crystal & space group & functional & result \\
\hline
Sc$_4$Rh$_7$Ge$_6$ & Im-3m, cubic & r²SCAN & rms displacement along one axis at 298 K (Sc) 0.091 Å; rms displacement along one axis at 298 K (Rh) 0.063 Å; rms displacement along one axis at 298 K (Ge) 0.068 Å \\
Ba$_4$PtTi$_2$O$_{10}$ & Cmce, orthorhombic & r²SCAN & rms displacement along one axis at 298 K (Ba) 0.089 Å; rms displacement along one axis at 298 K (Pt) 0.063 Å; rms displacement along one axis at 298 K (Ti) 0.068 Å; rms displacement along one axis at 298 K (O) 0.097 Å \\
Ba$_3$LaInO$_6$ & R-3c, rhombohedral & r²SCAN & rms displacement along one axis at 298 K (Ba) 0.087 Å; rms displacement along one axis at 298 K (La) 0.077 Å; rms displacement along one axis at 298 K (In) 0.072 Å; rms displacement along one axis at 298 K (O) 0.100 Å \\
Er$_2$Ru$_2$O$_7$ & Fd-3m, cubic & r²SCAN & rms displacement along one axis at 298 K (Er) 0.072 Å; rms displacement along one axis at 298 K (Ru) 0.051 Å; rms displacement along one axis at 298 K (O) 0.071 Å \\
BaP$_3$ & C2/m, monoclinic & r²SCAN+rVV10 & rms displacement along one axis at 298 K (Ba) 0.104 Å; rms displacement along one axis at 298 K (P) 0.101 Å \\
LiCl·H$_2$O & Cmcm, orthorhombic & r²SCAN & rms displacement along one axis at 298 K (Li) 0.187 Å; rms displacement along one axis at 298 K (O) 0.131 Å; rms displacement along one axis at 298 K (H) 0.192 Å; rms displacement along one axis at 298 K (Cl) 0.134 Å \\
MgZn$_2$WO$_6$ & R3, rhombohedral & r²SCAN & rms displacement along one axis at 298 K (Mg) 0.074 Å; rms displacement along one axis at 298 K (Zn) 0.105 Å; rms displacement along one axis at 298 K (W) 0.060 Å; rms displacement along one axis at 298 K (O) 0.080 Å \\
Sr2ZnBiAs & P21/m & r²SCAN+rVV10 & rms displacement along one axis at 298 K (Sr) 0.122 Å; rms displacement along one axis at 298 K (Zn) 0.126 Å; rms displacement along one axis at 298 K (Bi) 0.116 Å; rms displacement along one axis at 298 K (As) 0.110 Å \\